First-principles data

scalar-relativistic r2SCAN run on single gas-phase pair of neutral V and I atoms, lowest-energy state found, classical scattering from the repulsive branch, V incident on I at rest, as a function of laboratory energy (remark: not checked against measurements) finished: nuclear stopping cross section at 140 eV = 272 eV Å², nuclear stopping cross section at 420 eV = 499 eV Å², nuclear stopping cross section at 1401 eV = 852 eV Å², nuclear stopping cross section at 4204 eV = 1320 eV Å²
scalar-relativistic r2SCAN run on single gas-phase pair of neutral Nb and Te atoms, lowest-energy state found, classical scattering from the repulsive branch, Te incident on Nb at rest, as a function of laboratory energy (remark: not checked against measurements) finished: nuclear stopping cross section at 237 eV = 648 eV Å², nuclear stopping cross section at 712 eV = 1210 eV Å², nuclear stopping cross section at 2373 eV = 2200 eV Å², nuclear stopping cross section at 7120 eV = 3560 eV Å²
scalar-relativistic r2SCAN run on single gas-phase pair of neutral Sn and Hg atoms, lowest-energy state found, classical scattering from the repulsive branch, Hg incident on Sn at rest, as a function of laboratory energy (remark: not checked against measurements) finished: nuclear stopping cross section at 269 eV = 735 eV Å², nuclear stopping cross section at 807 eV = 1460 eV Å², nuclear stopping cross section at 2690 eV = 2800 eV Å², nuclear stopping cross section at 8069 eV = 4730 eV Å²
scalar-relativistic r2SCAN run on single gas-phase pair of neutral Kr and Sr atoms, lowest-energy state found, classical scattering from the repulsive branch, Sr incident on Kr at rest, as a function of laboratory energy (remark: not checked against measurements) finished: nuclear stopping cross section at 205 eV = 540 eV Å², nuclear stopping cross section at 614 eV = 938 eV Å², nuclear stopping cross section at 2046 eV = 1580 eV Å², nuclear stopping cross section at 6137 eV = 2490 eV Å²